## LiAlSe2 (lithium aluminum selenide) (I-42d), neutral Se-site vacancy, 32-site supercell, all Δμ = 0 relative to the elemental phases
DFT (LDA) results
remark: doubtful: it includes the strain energy of another functional's geometry
energy of formation: 3.3 eV

## Sn2Ge6Se7Te (Pm), neutral Ge-site vacancy (site 6 of 6), 32-site supercell, all Δμ = 0 relative to the elemental phases
r2SCAN+rVV10+SOC results
remark: doubtful: it includes the strain energy of another functional's geometry
energy of formation: 1.4 eV

## Ti2MoAl5 (P4/mmm), neutral Mo-site vacancy, 32-site supercell, all Δμ = 0 relative to the elemental phases
hybrid DFT (HSE06) results
remark: doubtful: it includes the strain energy of another functional's geometry
energy of formation: 0.7 eV

## CsB3H3 (Fm-3m), neutral H vacancy, 28-atom cell, from the pure elements
DFT (r2SCAN) results
energy of formation: 2.2 eV

## AcZn2PN4 (I-42m), neutral Zn-site vacancy, 32-site supercell, all Δμ = 0 relative to the elemental phases
DFT-PBEsol results
energy of formation: 2.5 eV

## Hf2Pd9Bi (P4/mmm), neutral C interstitial, 24-atom cell, from the pure elements
DFT (r2SCAN) results
energy of formation: 2.7 eV

## In2PAs (Cm), neutral As-on-In antisite (site 2 of 4), 32-site supercell, all Δμ = 0 relative to the elemental phases
SevenNet-l3i5 (machine-learned potential) results
energy of formation: 1.3 eV

## Au14CuGe (Amm2), neutral Cu-on-Au antisite (site 2 of 7), 32-site supercell, all Δμ = 0 relative to the elemental phases
SevenNet-0 (machine-learned potential) results
remark: doubtful: it relaxed to a cell whose proportions differ from the given one's by over 8%
energy of formation: 0.1 eV

## V2WTa2C5 (R3m), neutral W-on-Ta antisite (site 1 of 2), 40-site supercell, all Δμ = 0 relative to the elemental phases
SevenNet-0 (machine-learned potential) results
remark: doubtful: the cells may differ in a second way, such as a distortion that only some of them made, so their differences needn't come from the stated change
energy of formation: 1.2 eV

## HfSeH2 (R-3m), neutral H-site vacancy (10-fold site), 32-site supercell, all Δμ = 0 relative to the elemental phases
MACE-MPA-0+D3(BJ) (machine-learned potential) results
energy of formation: 0.7 eV

## Sr5Au2Ga (Fmmm), neutral Sr-site vacancy (9-fold site), 32-site supercell, all Δμ = 0 relative to the elemental phases
DFT (r2SCAN) results
energy of formation: 1.4 eV

## Sc2NiAl8 (P4/mmm), neutral Ni-on-Sc antisite, 44-site supercell, all Δμ = 0 relative to the elemental phases
DFT-PBEsol results
energy of formation: 1.9 eV

## Y2IrNiAl (Imm2), neutral Y-site vacancy, 30-site supercell, all Δμ = 0 relative to the elemental phases
hybrid DFT (HSE06) results
remark: doubtful: it includes the strain energy of another functional's geometry
energy of formation: 2.9 eV

## InGa5P2As4 (Cm), neutral In-on-Ga antisite (site 2 of 5), 36-atom cell, from the pure elements
DFT-PBEsol results
energy of formation: 0.4 eV

## SrPt3Ga2 (P6/mmm), neutral Ga vacancy, 36-atom cell, from the pure elements
DFT-PBEsol results
energy of formation: 2.1 eV

## InAl4As3Sb2 (Cm), neutral Sb vacancy (site 2 of 2), 30-atom cell, from the pure elements
hybrid DFT (HSE06) results
remark: doubtful: it includes the strain energy of another functional's geometry
energy of formation: 3.5 eV

## L21 DyAg2In, neutral Dy-site vacancy, 32-site supercell, all Δμ = 0 relative to the elemental phases
DFT-PBEsol results
remark: doubtful: the cells may be in different spin or electronic states, so their differences needn't come from the stated change
energy of formation: 1.5 eV

## Ti2NbSi2 (P4/mbm), neutral Nb-site vacancy, 30-site supercell, all Δμ = 0 relative to the elemental phases
hybrid DFT (HSE06) results
remark: doubtful: it includes the strain energy of another functional's geometry
energy of formation: 4.1 eV

## SrYPb6 (Fm-3m), neutral Sr-site vacancy, 32-site supercell, all Δμ = 0 relative to the elemental phases
LAK results
remark: doubtful: it includes the strain energy of another functional's geometry
energy of formation: 1.2 eV

## CaMgIn (P31m), neutral Mg-on-Ca antisite, 27-site supercell, all Δμ = 0 relative to the elemental phases
BLYP results
remark: doubtful: it includes the strain energy of another functional's geometry
energy of formation: 0.8 eV

## Y2Sc2Ge2N (I4/mmm), neutral C interstitial defect, 35-site supercell, all Δμ = 0 relative to the elemental phases
mBEEF results
remark: doubtful: it includes the strain energy of another functional's geometry
energy of formation: 0.9 eV

## In8P3Sb5 (R3m), neutral P-site vacancy (site 2 of 3), 48-site supercell, all Δμ = 0 relative to the elemental phases
DFT-PBEsol results
remark: doubtful: it relaxed to a cell whose proportions differ from the given one's by over 8%
energy of formation: 1.7 eV

## MoCoPt14 (P4/mmm), neutral Co-on-Pt antisite (site 2 of 5), 32-site supercell, all Δμ = 0 relative to the elemental phases
optPBE-vdW results
remark: doubtful: it includes the strain energy of another functional's geometry
energy of formation: 0.1 eV

## CsCuC2 (P42/mmc), neutral Cu-site vacancy, 32-site supercell, all Δμ = 0 relative to the elemental phases
hybrid DFT (HSE06) results
remark: doubtful: it includes the strain energy of another functional's geometry
energy of formation: 3.9 eV

## Hf2CoCu3Al2 (P3m1), neutral Hf-site vacancy (8-fold site), 32-site supercell, all Δμ = 0 relative to the elemental phases
hybrid DFT (HSE06) results
remark: doubtful: it includes the strain energy of another functional's geometry
energy of formation: 3.6 eV

## Sc4WRu5 (P4/mmm), neutral Sc-on-W antisite, 40-site supercell, all Δμ = 0 relative to the elemental phases
DFT (r2SCAN) results
energy of formation: -1.8 eV

## Ti4NbAl11 (P4mm), neutral Ti-site vacancy (site 4 of 4), 64-site supercell, all Δμ = 0 relative to the elemental phases
DFT (r2SCAN) results
energy of formation: 2.0 eV

## Rb2CrF5 (P4/mmm), neutral Cr-site vacancy, 32-site supercell, all Δμ = 0 relative to the elemental phases
hybrid DFT (HSE06) results
remark: doubtful: it includes the strain energy of another functional's geometry
energy of formation: 12.8 eV

## SrCa2Au (P4mm), neutral Sr-on-Ca antisite (next to 4 Au, 8 Ca and 1 Sr), 32-site supercell, all Δμ = 0 relative to the elemental phases
DFT-PBEsol results
energy of formation: 0.1 eV

## Sn3GeSi6 (Cm), neutral Si vacancy (site 4 of 6), 30-atom cell, from the pure elements
DFT (LDA) results
remark: doubtful: it includes the strain energy of another functional's geometry
energy of formation: 2.0 eV

## Ti5NbCN5 (P3m1), neutral C-on-N antisite (site 5 of 5), 48-atom cell, from the pure elements
DFT-PBEsol results
energy of formation: 1.7 eV

## Sc3Pd12Sn (P4/mmm), neutral Pd-site vacancy (site 5 of 5), 32-site supercell, all Δμ = 0 relative to the elemental phases
DFT (r2SCAN) results
energy of formation: 1.4 eV